Calculated properties

HSE06 run on ordered Mo₀.₂₅W₀.₇₅Rh₂ [Cm, No. 8], Imm2 ordered phase (remark: doubtful: it includes the strain energy of another functional's geometry) finished: relative energy vs. Cm ordering = 0.516 meV per atom
PET-MAD-S 1.6+D3(BJ) (machine-learned potential) run on ordered SiS₀.₅Se₁.₅ [C2/m, No. 12], ordered, space group C2/m, 0% unlike pairs finished: relative energy vs. Cm ordering = -1.223 meV per atom